Compound, Symmetry, Case, Theory, Result
FeSeS, Pmn2₁, applied [010]–[001] shear of +0.75%, DFT (r2SCAN), "lowest zone-center optical phonon frequency (negative if imaginary) 165.0 cm^-1; κ_l,avg (300 K) 25.32 W/(m K); average κ_L at room temperature (isotopically pure) 28.08 W/(m K)"
CH₂N₄, P1, at p = 6 GPa, rVV10, lowest zone-center optical phonon frequency (negative if imaginary) 149.1 cm^-1